Crystal, Space group, Functional, Calculated band gap [eV]
NbOs2Ir, P4/mmm, DFT-HSE06, 0.00